1. LaCu3Sb2 (space group P21/m): r²SCAN+rVV10 E_f -0.5 eV/atom
2. Cu3WO5 (space group C2/m): r²SCAN+U E_f -1.2 eV/atom
3. La2Zn2BN3 (space group Immm, #71): r2SCAN meta-GGA E_f -1.0 eV/atom
4. RbKBa5MgFe4W2O19 (space group P63mc, #186): r2SCAN meta-GGA E_f -2.5 eV/atom
5. Mo2C (space group Pnnm): r2SCAN meta-GGA E_f -0.1 eV/atom [observed: Mo2C (β, hexagonal, P63/mmc): formation enthalpy -46 kJ/mol, or -0.159 eV/atom (298 K)]
6. TlPb2O2I (space group P21/m): r²SCAN+rVV10 E_f -1.1 eV/atom
7. NaMgIrH6 (sodium magnesium iridium hydride) (space group F-43m, #216): r2SCAN meta-GGA E_f -0.5 eV/atom
8. Si2CO2 (space group C2, #5): r²SCAN+rVV10 E_f -1.8 eV/atom